{"compound": "Mo", "space_group": "Im-3m", "system": "randomly placed In atoms on Mo sites, 12.0 per 100 lattice sites, atoms at rest, averaged over directions", "method": "LDA + Kubo-Greenwood on PBEsol geometries", "ρ_res [μΩ cm]": 87.8, "specific residual resistivity of the defects ρ0/c [μΩ cm per % of sites]": 7.3}